{"compound": "Li5NBr2", "space_group": "Immm, no. 71", "system": "(001) plane strained biaxially by +1.5%", "method": "hybrid DFT (HSE06)", "first-shell Li bond distance (max.) [angstrom]": 1.971, "out-of-plane strain ε⊥ for the (001) orientation [%]": -0.746}
{"compound": "LiCdI3", "space_group": "C2/m", "system": "+1.6% uniaxial strain along [100]", "method": "HSE06+D3", "first-shell Li bond distance (max.) [angstrom]": 3.083}
{"compound": "Al2Cu12MgLi", "space_group": "Imm2, no. 44", "method": "DFT (r2SCAN)", "first-shell Li bond distance (max.) [angstrom]": 2.584}
{"compound": "Li2RbCsBr4", "space_group": "Imm2, no. 44", "method": "DFT (r2SCAN)", "first-shell Li bond distance (max.) [angstrom]": 2.612}
{"compound": "TaLiS3", "space_group": "Pnma, no. 62", "method": "DFT (r2SCAN)", "first-shell Li bond distance (max.) [angstrom]": 2.490}
{"compound": "Li4CdN2", "space_group": "C2/m", "system": "+1.2% biaxial strain in the (0001) plane", "method": "DFT (r2SCAN)", "first-shell Li bond distance (max.) [angstrom]": 2.498, "out-of-plane strain ε⊥ for the (0001) orientation [%]": -0.327}